Computed values

1. short-circuited Mo(001)/Hf0.5Zr0.5O2(001)/Mo(001) capacitor with the film in the ferroelectric Pca2_1 phase, 8 cation planes thick, ordered alloy, bcc Mo strained to fit the film, abrupt single-domain model, polarization counted from cubic fluorite, planes counted from the interface that the polarization points away from: r2SCAN+rVV10 (remark: not checked against measurements; the electrode is strained by up to 5.6%) out-of-plane polar displacement of cations relative to anions in cation layer 2 0.31 Å, out-of-plane polar displacement of cations relative to anions in cation layer 3 0.31 Å, out-of-plane polar displacement of cations relative to anions in cation layer 4 0.31 Å, out-of-plane polar displacement of cations relative to anions in cation layer 5 0.31 Å, out-of-plane polar displacement of cations relative to anions in cation layer 6 0.32 Å, out-of-plane polar displacement of cations relative to anions in cation layer 7 0.33 Å
2. W/o-Hf0.5Zr0.5O2/W stack in short circuit ((001)-oriented Pca2_1 film, (110)-oriented metal), 8 cation planes thick, ordered alloy, at -1% biaxial strain, bcc W strained to fit the film, abrupt single-domain model, polarization counted from cubic fluorite, planes counted from the interface that the polarization points away from: r2SCAN+rVV10 (remark: not checked against measurements) out-of-plane polar displacement of cations relative to anions in cation layer 2 0.29 Å, out-of-plane polar displacement of cations relative to anions in cation layer 3 0.31 Å, out-of-plane polar displacement of cations relative to anions in cation layer 4 0.31 Å, out-of-plane polar displacement of cations relative to anions in cation layer 5 0.31 Å, out-of-plane polar displacement of cations relative to anions in cation layer 6 0.32 Å, out-of-plane polar displacement of cations relative to anions in cation layer 7 0.32 Å